TaAl in P-6m2, (11-20) surface, 8.8 Å film / WC / electron work function: 4.0 eV